Computed values

| formula | symmetry | case | theory | bulk modulus [GPa] |
|---|---|---|---|---|
| H6MgPbSr | P3m1 | - | N12 | 35 |
| Lu3O | P63/mcm | same cell size and shape as Sc3O | SevenNet-0 (machine-learned potential) | 170 |
| NbRh3 | P63/mmc | - | DFT-r2SCAN | 273 |
| FeNi4Pd2Pt | Pm | - | MACE-MPA-0 (machine-learned potential) | 196 |
| AgPd | P21/m | - | MACE-MPA-0 (machine-learned potential) | 106 |
| NaZn2AlSe4 | I-42m | - | SG4 | 50 |
| MgHg6S7 | R3m | - | PET-OMAD-S (machine-learned potential) | 58 |
| In2Ir | Fm-3m | same cell size and shape as IrPb2 | DFT-PBEsol | 61 |
| CdSeTeZn | Pmm2 | - | DFT-PBEsol | 52 |
| CoNi2Si4 | R-3m | on the lattice of PtNi2Si4 | MACE-MPA-0 (machine-learned potential) | 121 |
| CaCo2Ga2 | I4/mmm | - | DFT-PBEsol | 92 |
| CoCu5 | Cmmm | at 5 GPa | SevenNet-l3i5 (machine-learned potential) | 209 |
| In2NaNi2 | C2/m | - | DFT-r2SCAN | 59 |
| MgAgP | P4/nmm | - | DFT-HSE06 | 83 |
| Al6CuIr2Pt3 | Cmmm | - | PET-OMat-S (machine-learned potential) | 182 |
| CI2OS | P21/c | - | r²SCAN+D3(BJ) | 7 |
| Mg3Ni | Pm-3m | - | DFT-PBEsol | 61 |
| CoCuTi6 | I4/mmm | - | DFT-HSE06 | 141 |
| AsS2SnY4 | P2/m | same cell size and shape as Y4SnSbS2 | PET-OMAD-S (machine-learned potential) | 64 |
| Fe2GaInMn4 | Pmmm | - | DFT-PBEsol | 138 |
| RuSn4 | P3121 | - | DFT-r2SCAN | 83 |
| Rh3Co5 | I-4m2 | - | PET-OMat-S (machine-learned potential) | 87 |
| Ag7Ni3 | C2/m | - | MACE-MPA-0 (machine-learned potential) | 100 |
| HfN5Ti4 | I4/mmm | - | DFT-r2SCAN | 284 |
| Be8HfTa3 | Fmmm | - | DFT-r2SCAN | 166 |
| Cl3Co | C2/m | - | rev-vdW-DF2 | 30 |
| Co2Hf2InIr2Sn | P-4m2 | - | PET-OMat-S (machine-learned potential) | 153 |
| AsCuGa2S2 | I-4m2 | - | PET-MAD-S 1.6 (machine-learned potential) | 71 |
| Mo5V2 | C2/m | - | DFT-HSE06 | 270 |
| NbO4Yb | I41/amd | - | DFT-r2SCAN | 150 |
| Ag3Ni2Sc3 | P-62m | - | DFT-PBEsol | 105 |
| In2O2S3Sr2 | C2/m | - | MACE-MPA-0 (machine-learned potential) | 51 |